DFT results

Task: estimate the HSE06 result for a (10-10)-oriented Ba6Y2Ti4O17 surface (P6_3/mmc, No. 194) (top layer 2 O (out of Ba4Ti4O6), then 2 O, Ba4Ti4O4 (out of Ba4Ti4O6) and 8 O, from the bulk band edges).
Answer: E_vac − E_CBM 2.2 eV

Task: estimate the HSE06 result for Ba on Hf's site next to Sr on Hf's site in monoclinic HfO2 (P21/c).
Answer: binding energy E_b (energy cost of separating the pair) for Ba(Hf)[2-] + Sr(Hf)[2-] → (Ba(Hf)-Sr(Hf))[4-] -0.43 eV

Q: What does r²SCAN with HSE06 band edges give for a fluorine atom occupying an oxygen lattice site (F(O)) in Bi4Ti3O12 (bismuth titanate) (Pc, No. 7) (lattice site 2a (0.57 0.46 0.67), growth environment most favourable for its incorporation) (remark: further charges may be stable)?
A: The energy of formation for net charge +1 with the electron chemical potential at the VBM is -2.18 eV.

Q: What does r2SCAN give for a (100)-oriented YAlGeO5 surface (Pbam, No. 55) (top layer half a plane of Al2O2, then 2 O, from the bulk band edges)?
A: The E_vac − E_VBM is 6.5 eV.

Q: What does r2SCAN give for a neutral oxygen vacancy (V(O)) in anti-ThCr2Si2-type La2BiO2 (O-rich conditions)?
A: The energy of formation is 5.8 eV.

Q: What does r2SCAN give for a chemically disordered alloy of Cu3Sb0.25As0.75S4 (I-42m, No. 121)?
A: The volume per atom is 18 Å^3/atom.

Task: estimate the r2SCAN result for the (100) surface of Zn3(BO3)2 (P-1) (ending in half a plane of Zn2O4 over Zn, from the bulk band edges).
Answer: E_vac − E_VBM 7.4 eV

Q: What does r²SCAN with HSE06 band edges give for a molybdenum interstitial (Mo(i)) in BaMo4O8(PO4)2 (I-42m, No. 121) (Δμ at the growth limit of lowest defect ΔH_f) (remark: further charges may be stable)?
A: The energy of formation for net charge +1 with the electron chemical potential at the VBM is 3.55 eV, the energy of formation for net charge 0 with the electron chemical potential at the VBM is 6.16 eV, the energy of formation for net charge -1 with the electron chemical potential at the VBM is 6.89 eV and the energy of formation for net charge -2 with the electron chemical potential at the VBM is 9.57 eV.

Task: estimate the r²SCAN+rVV10 with HSE06 band edges result for Sb vacancy in GaAlSb2 (P-4m2) (in the growth that favours it most).
Answer: formation energy with the Fermi level at midgap 2.99 eV

Task: estimate the r2SCAN result for a (011)-oriented Ga(SO4)F surface (P-1, No. 2) (top layer O, then S, from the bulk band edges).
Answer: E_vac − E_CBM 5.1 eV

Task: estimate the r²SCAN+U result for a neutral chlorine vacancy (V(Cl)) in Mn2(PO4)Cl (Pna2_1, No. 33) (Cl-rich conditions).
Answer: change in total magnetic moment 1 Bohr magnetons

Q: What does r²SCAN with HSE06 band edges give for a scandium-on-antimony antisite defect (Sc(Sb)) in double perovskite Ba2ScSbO6?
A: The unpaired electron count at charge +1 is 1, the unpaired electron count at charge 0 is 0.00, the unpaired electron count at charge -1 is 1 and the unpaired electron count at charge -2 is 0.00.